| Crystal | Symmetry | Case | Method | Net moment [μB/atom] |
|---|---|---|---|---|
| V4GaS8 | F-43m | (001) surface, 9.7 Å film | DFT (r2SCAN) | 0.38 |
| nickel hydride | - | thin (001)-oriented layer, thickness ~11 Å, Co replacing the outermost Ni atoms | DFT-PBEsol | 0.27 |
| Ir<sub>3</sub>Ni | Pm-3m | - | DFT (r2SCAN) | 0.56 |
| Ni<sub>2</sub>CoFe | Pmmm | (1 1 0) facet, 6.0 Å thin film | DFT (r2SCAN) | 1.56 |